First-principles data

Al_Hf in the TiN(001)–m-HfO2(010)–TiN(001) capacitor stack, in monoclinic HfO2, 8.5 Å from the outermost electrode layer at interface 1, site with 7 O nearest neighbours, areal density 9.4×10¹³ cm⁻² by LAK (remark: one site in one model; not checked against measurements) → E^f with the electron chemical potential at the electrode Fermi level, referred to elemental fcc Al and hcp Hf 1.44 eV